Relaxed structures from a DFT study of these cases:
- an O vacancy with added H near the interface of amorphous La2O3 on amorphous HfO2
- an O vacancy near the interface of amorphous La2O3 on amorphous HfO2

They can include metastable forms and reference structures, such as a clean host or a free molecule. Learned potentials proposed many of the starting structures, and made any amorphous part.

A periodic cell (HHf40La36O133, charge +2, net moment 1 μB), relaxed in r2SCAN:
210
Lattice="11 0 0 0 11 0 0 0 24.8596" pbc="T T T"
La 1.97 9.291 0.005
Hf 9.615 7.186 0.248
O 4.451 6.237 0.289
O 8.263 2.262 0.356
La 1.152 4.846 0.425
O 0.549 7.494 0.693
La 7.627 10.638 0.945
O 0.744 10.92 0.919
La 4.46 2.054 1.047
La 7.522 4.456 1.373
O 8.952 8.59 1.468
O 5.961 8.665 1.535
O 0.26 3.038 1.566
O 9.493 5.69 1.638
O 2.855 8.623 1.997
O 5.955 0.669 2.31
O 4.124 3.728 2.543
La 3.936 6.097 2.794
O 1.456 5.692 2.889
La 0.692 0.798 3.01
O 6.328 5.859 2.958
La 0.659 7.926 3.067
La 4.54 9.804 3.159
O 9.356 0.296 3.339
La 7.729 7.747 3.334
O 8.016 3.558 3.474
O 3.13 0.686 3.626
La 10.495 4.261 3.567
La 7.465 1.326 4.083
O 9.777 7.639 4.432
O 0.848 9.892 4.422
O 6.792 9.576 4.494
O 0.907 2.636 4.572
La 3.405 2.834 4.613
O 3.995 8.147 4.826
La 6.43 4.676 5.021
O 4.047 5.123 5.025
O 5.742 2.486 5.62
La 9.715 10.024 5.591
O 7.264 6.699 5.679
O 9.926 4.241 5.848
La 2.528 10.581 6.031
O 8.506 0.96 6.216
La 5.772 8.433 6.33
La 9.495 6.399 6.613
La 2.761 6.458 6.642
O 2.638 1.873 6.726
La 0.284 2.589 6.821
O 0.629 7.187 6.802
O 4.976 10.549 7.034
O 0.405 10.845 7.107
La 6.628 1.129 7.514
O 9.055 8.703 7.54
O 2.846 8.766 7.538
O 1.548 4.253 7.928
O 4.329 5.483 8.071
La 3.776 3.224 8.354
La 0.521 8.815 8.443
O 5.758 8.117 8.79
O 9.203 6.082 9.009
O 6.44 2.866 9.135
La 4.096 9.812 9.185
La 7.972 8.175 9.525
O 4.099 1.099 9.598
O 7.299 10.946 9.575
O 2 7.139 9.931
O 1.817 10.311 9.983
La 8.087 4.373 10.063
La 0.844 5.075 10.067
La 4.557 6.496 10.105
O 10.242 3.149 10.325
La 9.419 0.288 10.549
O 2.885 3.703 10.502
O 10.082 9.046 10.509
La 2.043 1.307 10.989
La 5.951 1.341 11.047
O 6.869 6.318 11.002
O 4.082 8.551 11.549
La 1.502 8.696 11.711
O 6.14 3.574 12.008
O 8.25 1.579 12.138
O 10.991 0.862 12.299
O 10.98 6.989 12.33
O 8.046 9.918 12.277
O 3.855 1.49 12.376
O 8.56 4.888 12.375
O 1.184 4.633 12.514
O 4.595 5.848 12.469
H 6.763 3.122 12.656
La 10.089 3.167 12.852
La 3.438 3.839 12.904
La 8.971 7.922 12.924
Hf 6.712 5.407 13.009
O 2.142 10.674 13.216
Hf 4.364 7.699 13.344
O 6.448 7.401 13.648
O 2.361 7.479 13.626
Hf 8.126 0.3 13.706
O 6.077 0.826 13.672
Hf 0.876 6.141 13.894
Hf 3.929 0.357 14.087
O 9.982 9.834 14.235
Hf 0.525 0.399 14.271
O 1.308 2.27 14.537
O 5.518 4.394 14.549
O 4.485 9.429 14.453
O 9.674 1.471 14.591
O 10.688 4.552 14.739
O 7.888 5.843 14.847
O 2.521 5.001 14.912
O 4.154 2.119 15.033
O 10.319 7.237 14.963
Hf 6.249 2.438 15.104
O 4.605 7.038 15.459
O 7.675 9.065 15.49
O 7.55 0.871 15.741
Hf 6.686 7.224 15.779
O 2.68 10.877 15.855
Hf 1.208 3.677 15.957
O 8.135 3.409 16.103
Hf 9.415 5.38 16.12
Hf 9.713 8.883 16.109
Hf 4.244 4.908 16.156
O 0.027 0.088 16.305
O 5.129 0.117 16.389
Hf 3.989 9.099 16.422
Hf 9.345 1.488 16.756
O 0.459 5.695 16.836
O 5.467 3.069 16.95
O 2.963 3.467 16.924
O 8.68 7.181 17.001
Hf 6.846 10.348 17.055
Hf 3.78 1.579 17.224
O 10.737 2.974 17.163
O 2.268 8.386 17.177
O 5.785 8.519 17.248
O 6.009 5.619 17.266
O 8.848 10.46 17.442
O 3.407 6.071 17.614
Hf 1.481 10.35 17.578
O 10.883 8.93 17.756
Hf 7.157 3.752 17.905
O 1.877 1.412 18.038
O 8.839 4.92 18.079
O 7.887 1.863 18.224
O 3.541 10.367 18.22
Hf 1.457 6.612 18.278
O 10.114 1.111 19.039
O 1.447 4.552 19.002
Hf 4.865 6.285 18.986
O 6.269 10.394 18.988
O 4.617 1.73 19.15
Hf 0.602 2.677 19.172
Hf 8.919 6.556 19.21
O 8.486 8.537 19.192
Hf 9.86 10.058 19.311
O 10.887 6.974 19.636
O 0.934 10.396 19.562
O 6.872 6.534 19.708
O 4.457 4.587 19.847
O 7.056 3.48 19.899
O 4.798 8.014 20.045
Hf 4.482 10.829 19.954
O 2.752 6.679 20.068
Hf 6.704 8.676 20.14
Hf 8.449 1.905 20.345
O 9.969 3.322 20.318
O 1.734 2.644 20.849
Hf 5.258 2.886 20.805
Hf 2.447 4.723 20.829
O 8.508 10.812 20.769
O 3.149 9.694 21.114
O 10.358 9.158 21.21
O 9.084 5.912 21.266
O 5.753 10.003 21.402
O 0.657 5.248 21.497
Hf 1.225 10.001 21.468
O 6.712 1.708 21.64
O 4.131 1.101 21.655
Hf 3.624 7.71 21.811
O 7.584 8.018 21.795
Hf 10.84 7.072 21.914
O 3.724 3.541 22.054
Hf 10.128 4.086 22.279
O 6.1 4.299 22.281
O 9.097 2.238 22.418
Hf 7.345 5.996 22.429
O 1.553 8.176 22.408
Hf 8.571 9.647 22.535
O 2.997 5.912 22.565
O 1.107 0.463 22.728
O 5.382 6.762 22.659
Hf 2.459 2.087 22.851
Hf 5.026 10.79 23.118
O 9.714 8.159 23.32
O 0.648 3.169 23.371
O 8.378 4.457 23.389
Hf 7.273 2.624 23.458
Hf 4.484 4.85 23.602
O 10.593 5.8 23.636
O 4.132 8.904 23.625
O 6.733 9.514 23.822
O 9.104 10.779 24
O 3.388 0.658 24.135
O 6.085 1.045 24.221
O 3.057 3.508 24.433
O 7.439 6.701 24.402
La 10.472 1.514 24.6
Hf 5.704 7.827 24.61
O 5.839 3.678 24.721

A periodic cell (HHf40La36O133, charge +1), relaxed in r2SCAN:
210
Lattice="11 0 0 0 11 0 0 0 24.8596" pbc="T T T"
La 1.94 9.297 0.011
O 4.444 6.224 0.304
Hf 9.614 7.187 0.277
O 8.249 2.253 0.362
La 1.159 4.858 0.422
O 0.525 7.516 0.77
La 7.613 10.649 0.921
O 0.705 10.929 0.891
La 4.426 2.028 1.109
La 7.473 4.463 1.395
O 8.865 8.601 1.421
O 5.905 8.663 1.546
O 0.271 3.042 1.554
O 9.472 5.675 1.639
O 2.848 8.664 1.994
O 5.994 0.668 2.303
O 4.297 3.77 2.57
La 3.991 6.119 2.816
O 1.509 5.665 2.876
La 0.73 0.831 2.977
O 6.37 5.899 2.994
La 0.777 7.922 3.175
La 4.531 9.847 3.152
O 3.201 0.866 3.323
O 9.401 0.293 3.367
La 7.738 7.804 3.35
O 8.035 3.562 3.478
La 10.494 4.269 3.544
La 7.488 1.317 4.084
O 9.798 7.738 4.401
O 0.978 9.966 4.424
O 6.759 9.617 4.491
O 0.933 2.656 4.565
La 3.45 2.869 4.602
O 3.985 8.171 4.802
La 6.485 4.683 5.045
O 4.085 5.142 5.058
O 5.769 2.485 5.563
La 9.799 10.08 5.602
O 7.303 6.728 5.7
O 9.945 4.306 5.818
La 2.585 10.6 6.106
O 8.57 1.002 6.215
La 5.763 8.453 6.335
La 9.552 6.481 6.602
O 0.687 7.34 6.594
O 2.682 1.928 6.73
La 2.771 6.45 6.687
La 0.314 2.651 6.795
O 4.995 10.586 7.022
O 0.482 10.903 7.131
La 6.673 1.159 7.523
O 9.095 8.761 7.508
O 2.943 8.785 7.576
O 1.548 4.372 7.856
O 4.371 5.508 8.125
La 3.797 3.256 8.388
La 0.588 8.828 8.439
O 5.831 8.189 8.77
O 6.524 2.965 8.963
O 9.382 6.147 9.008
La 4.203 9.88 9.245
La 8.033 8.331 9.55
O 7.344 0.021 9.589
O 4.202 1.167 9.611
O 1.882 7.145 9.893
La 8.047 4.506 9.981
O 1.928 10.3 9.974
La 0.766 5.109 10.052
La 4.703 6.537 10.128
O 10.089 3.13 10.305
O 10.182 9.207 10.389
La 9.461 0.426 10.469
O 2.723 3.606 10.467
O 6.962 6.527 10.94
La 2.076 1.284 11.007
La 6.011 1.605 11.132
O 4.071 8.537 11.55
O 5.929 3.851 11.624
La 1.456 8.702 11.698
O 8.273 1.445 12.177
O 0.011 0.908 12.285
O 8.548 4.987 12.319
O 10.928 7.003 12.321
O 8.012 9.74 12.29
O 3.885 1.517 12.394
O 1.117 4.637 12.495
O 4.51 5.863 12.457
La 9.967 3.167 12.847
La 3.377 3.863 12.84
La 8.813 7.691 12.926
Hf 6.624 5.167 12.974
O 2.142 10.678 13.213
Hf 4.333 7.676 13.348
O 2.318 7.473 13.62
Hf 8.129 0.129 13.693
O 6.096 0.812 13.668
H 7.341 3.293 13.685
O 6.387 7.244 13.671
Hf 0.833 6.133 13.874
Hf 3.94 0.332 14.076
O 9.964 9.813 14.248
Hf 0.5 0.402 14.251
O 1.306 2.251 14.539
O 5.401 4.358 14.536
O 4.498 9.408 14.456
O 9.636 1.436 14.572
O 10.66 4.519 14.737
O 2.477 4.988 14.905
O 7.869 5.759 14.897
O 10.277 7.176 14.961
O 4.18 2.053 15.058
Hf 6.28 2.437 15.055
O 4.548 7.022 15.479
O 7.649 8.997 15.467
O 7.531 0.815 15.731
Hf 6.644 7.142 15.768
Hf 1.183 3.651 15.944
O 2.689 10.848 15.86
O 8.117 3.341 16.117
Hf 9.404 5.34 16.141
Hf 9.691 8.824 16.084
Hf 4.188 4.886 16.152
O 0.036 0.12 16.303
O 5.124 0.048 16.416
Hf 3.986 9.069 16.425
Hf 9.327 1.45 16.735
O 0.442 5.677 16.847
O 5.476 3.007 16.918
O 2.947 3.431 16.909
O 8.672 7.144 17.019
Hf 6.842 10.287 17.049
Hf 3.784 1.539 17.21
O 10.714 2.956 17.163
O 2.261 8.364 17.187
O 5.967 5.566 17.264
O 5.776 8.461 17.258
O 8.846 10.426 17.425
O 3.374 6.04 17.629
Hf 1.471 10.335 17.563
O 10.87 8.912 17.723
Hf 7.134 3.694 17.911
O 1.877 1.389 18.049
O 8.802 4.88 18.09
O 7.89 1.825 18.239
O 3.525 10.343 18.233
Hf 1.436 6.601 18.281
O 1.432 4.533 19.01
Hf 4.843 6.263 18.986
O 6.256 10.361 18.984
O 10.116 1.079 19.063
O 4.621 1.712 19.149
Hf 0.595 2.655 19.167
Hf 8.896 6.53 19.204
O 8.469 8.516 19.193
Hf 9.852 10.029 19.299
O 10.862 6.965 19.634
O 0.926 10.341 19.55
O 6.852 6.515 19.697
O 7.04 3.449 19.904
O 4.442 4.566 19.853
Hf 4.473 10.813 19.952
O 2.732 6.662 20.079
O 4.782 7.986 20.058
Hf 6.686 8.653 20.141
O 9.961 3.304 20.32
Hf 8.444 1.88 20.352
O 1.728 2.63 20.849
Hf 5.244 2.865 20.815
Hf 2.428 4.706 20.836
O 8.493 10.787 20.763
O 3.139 9.681 21.124
O 10.341 9.143 21.213
O 9.067 5.895 21.274
O 5.739 9.986 21.404
O 0.64 5.243 21.497
Hf 1.214 9.985 21.463
O 4.117 1.089 21.655
O 6.699 1.688 21.653
Hf 3.608 7.691 21.822
O 7.568 7.996 21.796
Hf 10.819 7.064 21.919
O 3.711 3.527 22.069
Hf 10.112 4.079 22.275
O 6.09 4.285 22.282
O 9.085 2.234 22.42
Hf 7.332 5.982 22.446
O 1.535 8.165 22.413
Hf 8.557 9.629 22.53
O 2.977 5.895 22.582
O 1.091 0.457 22.712
O 5.364 6.746 22.67
Hf 2.447 2.072 22.86
Hf 5.007 10.779 23.12
O 9.702 8.15 23.334
O 0.644 3.168 23.363
O 8.371 4.447 23.396
Hf 7.254 2.615 23.471
Hf 4.475 4.83 23.617
O 10.591 5.804 23.647
O 4.113 8.89 23.63
O 6.714 9.503 23.821
O 9.084 10.792 23.969
O 3.365 0.642 24.134
O 6.057 1.036 24.229
O 7.415 6.685 24.411
O 3.048 3.498 24.458
La 10.451 1.523 24.587
Hf 5.688 7.822 24.618
O 5.831 3.667 24.719

A periodic cell (HHf40La36O133, charge +3), relaxed in r2SCAN:
210
Lattice="11 0 0 0 11 0 0 0 24.8596" pbc="T T T"
La 1.969 9.191 0.082
O 8.268 2.188 0.337
La 1.196 4.717 0.322
O 4.412 6.19 0.267
Hf 9.667 7.148 0.337
O 0.593 7.365 0.828
La 7.598 10.612 0.928
O 0.708 10.846 0.889
La 4.36 1.975 1.109
La 7.598 4.379 1.382
O 8.894 8.575 1.434
O 0.275 3.049 1.509
O 5.907 8.629 1.553
O 9.487 5.689 1.742
O 2.887 8.554 2.046
O 6.005 0.672 2.317
O 3.716 3.799 2.371
La 3.964 6.061 2.781
La 0.718 0.8 2.974
O 6.346 5.766 2.952
O 3.221 0.841 3.228
La 4.543 9.805 3.204
La 7.702 7.748 3.343
La 0.747 7.947 3.277
O 9.404 0.218 3.411
O 8.072 3.479 3.482
La 10.565 4.279 3.663
O 1.524 5.842 3.676
La 7.522 1.262 4.088
O 0.935 2.599 4.533
La 3.382 2.824 4.535
O 9.712 7.83 4.457
O 6.634 9.468 4.502
O 1.022 9.997 4.454
O 3.876 8.191 4.929
La 6.549 4.619 5.033
O 4.217 5.034 4.957
O 5.755 2.435 5.583
O 7.311 6.668 5.722
La 9.821 10.036 5.659
O 9.93 4.306 5.881
La 2.604 10.445 6.165
O 8.515 0.938 6.281
La 2.638 6.392 6.324
La 5.708 8.256 6.441
O 0.651 7.541 6.511
La 9.561 6.508 6.587
O 2.719 1.843 6.683
La 0.379 2.533 6.886
O 5.069 10.442 7.088
O 0.538 10.752 7.161
La 6.584 1.154 7.468
O 9.043 8.778 7.619
O 1.658 4.443 7.689
O 3.042 8.57 7.745
O 4.369 5.627 7.901
La 3.827 3.362 8.194
La 0.6 8.76 8.498
O 9.606 6.085 8.966
O 5.881 8.023 9.014
O 6.45 3.011 9.115
O 0.407 2.178 9.298
La 4.281 9.812 9.281
O 4.229 1.185 9.487
O 7.321 0.071 9.583
La 8.018 8.72 9.633
La 7.892 4.795 9.838
La 0.615 4.932 9.867
La 4.026 6.521 9.937
O 1.76 7.057 10.021
O 2.034 10.211 9.972
La 9.645 0.851 10.251
O 3.106 4.02 10.399
O 10.179 9.556 10.416
La 2.097 1.35 10.645
O 9.6 3.7 10.699
La 5.971 1.564 10.984
O 3.961 8.557 11.543
O 7.588 6.319 11.633
La 1.346 8.824 11.731
O 6.921 3.688 12.127
O 0.059 1.138 12.209
O 8.264 1.581 12.171
O 3.819 1.59 12.322
H 7.541 2.892 12.266
O 7.731 9.813 12.305
O 1.089 4.668 12.448
O 4.657 5.868 12.395
O 10.816 7.077 12.376
La 3.271 3.863 12.846
La 10.099 3.227 12.893
La 8.753 7.929 13.032
Hf 6.52 5.449 13.128
Hf 4.287 7.768 13.314
O 2.058 10.683 13.252
Hf 8.078 0.218 13.629
O 2.298 7.516 13.593
O 6.035 0.936 13.651
Hf 0.804 6.207 13.832
O 6.302 7.436 13.778
Hf 3.838 0.405 14.001
O 9.89 9.937 14.118
Hf 0.436 0.496 14.187
O 4.451 9.488 14.44
O 1.224 2.342 14.529
O 5.45 4.242 14.52
O 9.63 1.541 14.553
O 10.612 4.652 14.706
O 7.894 5.838 14.719
O 2.459 5.022 14.875
O 4 2.099 15.043
O 10.318 7.308 15.036
Hf 6.113 2.245 15.282
O 4.484 7.038 15.467
O 7.666 9.059 15.464
O 7.601 0.738 15.645
Hf 6.62 7.255 15.832
O 2.744 10.857 15.907
O 7.908 3.276 16.012
Hf 1.122 3.74 15.962
Hf 4.166 4.899 16.136
Hf 9.425 5.563 16.115
Hf 9.701 9.005 16.08
O 10.986 10.989 16.217
Hf 3.855 9.021 16.38
O 5.298 0.511 16.452
Hf 9.289 1.469 16.72
O 2.849 3.477 16.921
O 0.399 5.674 16.86
O 5.324 3.146 17
O 8.588 7.235 16.984
O 10.678 2.932 17.134
Hf 6.815 10.366 17.064
Hf 3.678 1.597 17.244
O 5.968 5.644 17.211
O 2.172 8.327 17.154
O 5.703 8.592 17.154
O 8.799 10.447 17.467
O 3.366 6.036 17.621
Hf 1.434 10.324 17.588
O 10.822 8.942 17.76
Hf 7.104 3.752 17.873
O 1.792 1.354 18.048
O 8.783 4.923 17.987
O 7.828 1.839 18.159
O 3.544 10.293 18.174
Hf 1.423 6.562 18.335
O 10.069 1.068 19.047
O 1.397 4.526 19.005
Hf 4.82 6.242 18.999
O 6.246 10.339 18.996
O 4.538 1.68 19.164
Hf 0.541 2.652 19.178
Hf 8.877 6.5 19.244
O 8.474 8.478 19.226
Hf 9.832 10.01 19.346
O 6.833 6.496 19.649
O 10.849 6.942 19.639
O 0.914 10.334 19.575
O 4.429 4.542 19.838
O 7.017 3.432 19.854
Hf 4.449 10.766 19.946
O 2.726 6.633 20.072
O 4.778 7.963 20.058
Hf 6.684 8.629 20.167
Hf 8.409 1.858 20.347
O 9.911 3.31 20.286
O 1.693 2.612 20.829
Hf 5.234 2.834 20.792
Hf 2.419 4.673 20.843
O 8.469 10.754 20.782
O 3.125 9.629 21.107
O 10.335 9.107 21.238
O 9.05 5.858 21.278
O 5.718 9.954 21.404
O 0.626 5.212 21.496
Hf 1.209 9.941 21.488
O 6.685 1.665 21.622
O 4.1 1.041 21.657
Hf 3.612 7.653 21.849
O 7.566 7.945 21.805
O 3.714 3.491 22.027
Hf 10.816 7.029 21.956
Hf 10.098 4.039 22.272
O 6.104 4.237 22.291
O 9.067 2.197 22.377
O 1.535 8.117 22.434
Hf 7.339 5.944 22.499
O 2.978 5.845 22.571
Hf 8.555 9.578 22.557
O 1.079 0.434 22.7
O 5.373 6.694 22.667
Hf 2.47 2.009 22.828
Hf 4.997 10.729 23.13
O 0.634 3.135 23.352
O 8.381 4.392 23.424
O 9.71 8.108 23.374
Hf 7.241 2.564 23.472
Hf 4.495 4.775 23.613
O 4.109 8.835 23.628
O 10.583 5.751 23.653
O 6.705 9.455 23.823
O 9.069 10.759 23.973
O 3.358 0.585 24.134
O 6.051 0.997 24.213
O 3.057 3.401 24.373
O 7.418 6.638 24.444
La 10.474 1.448 24.575
Hf 5.69 7.771 24.639
O 5.836 3.635 24.752

A periodic cell (HHf40La36O133, charge +3), relaxed in r2SCAN:
210
Lattice="11 0 0 0 11 0 0 0 24.8596" pbc="T T T"
La 1.976 9.184 0.104
O 8.275 2.182 0.34
La 1.215 4.707 0.315
O 4.419 6.187 0.262
Hf 9.683 7.153 0.363
O 0.605 7.36 0.861
La 7.603 10.623 0.943
O 0.712 10.844 0.894
La 4.35 1.976 1.109
La 7.606 4.38 1.394
O 8.89 8.582 1.44
O 0.275 3.057 1.494
O 5.902 8.634 1.564
O 9.487 5.694 1.759
O 2.897 8.558 2.068
O 6.016 0.694 2.324
O 3.652 3.829 2.332
La 3.972 6.062 2.759
La 0.719 0.823 2.977
O 6.351 5.777 2.954
O 3.232 0.875 3.167
La 4.546 9.83 3.223
La 0.771 7.989 3.329
O 9.412 0.235 3.42
La 7.699 7.774 3.366
O 8.082 3.495 3.495
La 10.575 4.316 3.667
O 1.539 5.893 3.766
La 7.53 1.28 4.105
O 0.952 2.633 4.516
La 3.402 2.828 4.521
O 9.714 7.876 4.464
O 6.617 9.488 4.513
O 1.043 10.055 4.485
O 4.233 5.046 4.918
O 3.835 8.287 4.993
La 6.558 4.644 5.05
O 5.761 2.452 5.564
O 7.319 6.699 5.737
La 9.837 10.073 5.696
O 9.947 4.352 5.869
La 2.614 10.419 6.226
O 8.53 0.976 6.305
La 2.623 6.386 6.279
O 0.681 7.634 6.485
La 5.694 8.273 6.49
La 9.576 6.556 6.585
O 2.744 1.849 6.654
La 0.412 2.561 6.857
O 5.059 10.468 7.127
O 0.539 10.791 7.212
La 6.584 1.189 7.491
O 1.672 4.492 7.618
O 9.079 8.809 7.644
O 4.413 5.639 7.843
O 3.109 8.516 7.866
La 3.836 3.374 8.186
La 0.615 8.766 8.521
O 9.596 6.089 8.945
O 6.421 3.083 9.043
O 5.912 8.076 9.019
O 0.534 2.274 9.264
La 4.346 9.905 9.354
O 4.262 1.263 9.548
O 7.362 0.136 9.569
La 8.034 8.788 9.673
La 7.816 4.838 9.781
La 0.56 4.898 9.821
La 3.967 6.624 9.816
O 1.688 7.065 10.03
O 2.059 10.237 9.983
La 9.7 0.924 10.145
O 3.045 4.123 10.335
O 10.204 9.625 10.43
O 9.521 3.612 10.551
La 2.114 1.357 10.674
La 6.094 1.743 11.082
O 3.943 8.589 11.54
O 7.577 6.371 11.606
La 1.328 8.812 11.725
O 6.959 3.773 12.04
O 8.331 1.363 12.08
O 0.048 1.328 12.187
O 4.635 5.888 12.323
O 7.616 9.685 12.303
O 3.832 1.691 12.365
O 0.942 4.657 12.394
O 10.771 7.092 12.369
La 3.12 3.989 12.648
La 9.66 3.288 12.809
Hf 6.502 5.413 13.005
La 8.715 7.876 13.064
O 2.019 10.711 13.21
Hf 4.279 7.762 13.287
O 2.289 7.434 13.528
Hf 8.063 0.107 13.556
O 6.079 0.916 13.674
Hf 0.747 6.177 13.797
O 6.277 7.411 13.783
Hf 3.772 0.428 13.972
Hf 0.36 0.584 14.076
O 9.865 9.931 14.069
O 4.409 9.507 14.408
O 9.614 1.596 14.543
H 4.708 3.322 14.503
O 5.3 4.165 14.453
O 1.378 2.238 14.589
O 10.586 4.589 14.682
O 7.851 5.743 14.709
O 2.425 5.003 14.852
O 10.301 7.274 15.027
O 4.122 2.086 15.067
Hf 6.246 2.008 15.419
O 4.461 7.019 15.453
O 7.693 8.971 15.475
O 7.689 0.57 15.649
Hf 6.61 7.194 15.808
Hf 1.111 3.686 15.893
O 2.826 10.904 15.933
O 7.906 3.167 16.021
Hf 9.435 5.537 16.109
Hf 9.738 8.996 16.06
Hf 4.091 4.938 16.18
O 10.995 10.953 16.17
Hf 3.876 9.037 16.368
O 5.379 0.468 16.555
Hf 9.321 1.43 16.734
O 2.83 3.473 16.916
O 0.384 5.668 16.858
O 5.33 3.134 16.988
O 8.603 7.192 17
O 10.692 2.91 17.126
O 2.184 8.342 17.088
Hf 6.87 10.253 17.109
O 5.939 5.617 17.199
O 5.705 8.532 17.157
Hf 3.692 1.597 17.256
O 8.84 10.39 17.491
O 3.34 6.056 17.638
Hf 1.446 10.322 17.57
O 10.855 8.901 17.747
Hf 7.09 3.723 17.879
O 8.769 4.882 17.968
O 1.81 1.342 18.058
O 7.83 1.797 18.154
O 3.552 10.265 18.191
Hf 1.386 6.569 18.33
O 10.093 1.042 19.025
O 1.39 4.542 19.007
Hf 4.818 6.247 19.01
O 6.262 10.291 19.018
O 4.553 1.663 19.168
Hf 0.553 2.656 19.165
Hf 8.871 6.475 19.223
O 8.475 8.456 19.234
Hf 9.855 9.977 19.352
O 6.831 6.48 19.641
O 10.832 6.932 19.64
O 0.935 10.29 19.565
O 7.026 3.409 19.847
O 4.438 4.536 19.826
Hf 4.463 10.747 19.954
O 2.725 6.637 20.071
O 4.786 7.952 20.086
Hf 6.695 8.601 20.201
O 9.922 3.288 20.279
Hf 8.422 1.835 20.351
O 1.707 2.615 20.814
Hf 5.242 2.824 20.797
Hf 2.421 4.678 20.84
O 8.497 10.742 20.785
O 3.143 9.627 21.129
O 10.346 9.092 21.248
O 9.05 5.838 21.278
O 5.736 9.945 21.42
O 0.63 5.212 21.5
Hf 1.222 9.929 21.491
O 6.697 1.654 21.619
O 4.115 1.037 21.657
O 7.59 7.926 21.828
Hf 3.617 7.645 21.868
O 3.722 3.492 22.018
Hf 10.812 7.024 21.97
Hf 10.103 4.032 22.268
O 6.118 4.224 22.289
O 9.074 2.191 22.373
O 1.541 8.109 22.442
Hf 7.353 5.929 22.519
O 2.982 5.838 22.576
Hf 8.567 9.574 22.575
O 1.081 0.435 22.684
O 5.385 6.682 22.673
Hf 2.478 2.005 22.817
Hf 5 10.72 23.139
O 0.644 3.131 23.342
O 8.394 4.379 23.434
O 9.728 8.117 23.397
Hf 7.249 2.554 23.48
Hf 4.508 4.768 23.612
O 4.118 8.825 23.641
O 10.584 5.752 23.659
O 6.716 9.45 23.834
O 9.069 10.768 23.979
O 3.357 0.58 24.129
O 6.052 0.994 24.216
O 3.067 3.39 24.358
O 7.43 6.629 24.458
La 10.486 1.448 24.575
Hf 5.706 7.769 24.652
O 5.846 3.636 24.754
